sX-LDA gives Hg2Zn4S3Se3 (No. 1) a calculated largest energy gap near the Fermi level of 1.222 eV and a calculated energy gap between occupied and unoccupied states of 1.222 eV. HSE06 predicts that a Pt_Ca center in triclinic CaGe2O5 (sublattice concentration 1/4) has a calculated largest energy gap near the Fermi level of 2.522 eV and a calculated energy gap between occupied and unoccupied states of 2.522 eV. LDA predicts that Zn2SSe (No. 8) has a calculated largest energy gap near the Fermi level of 1.313 eV and a calculated energy gap between occupied and unoccupied states of 1.313 eV. evGW@r2SCAN gives a neutral V_In center in Li2In2STe3 (No. 5) (cell size N_atoms = 32) a calculated largest energy gap near the Fermi level of 1.452 eV and a calculated energy gap between occupied and unoccupied states of 1.452 eV.